With rev-vdW-DF2, we obtain for ScCp2Cl adsorbed on Sc/Si-terminated ScSi(010) (axes c < a < b) a minimum bond length from adsorbed-species scandium to surface silicon of 2.89 Å, a shortest Sc_ads–Sc_surf distance of 3.45 Å, a minimum bond length from adsorbed-species carbon to surface scandium of 2.54 Å, a minimum bond length from adsorbed-species hydrogen to surface scandium of 2.12 Å, a minimum bond length from adsorbed-species chlorine to surface scandium of 2.48 Å and a maximum Sc–C bond distance in the adsorbate of 2.61 Å.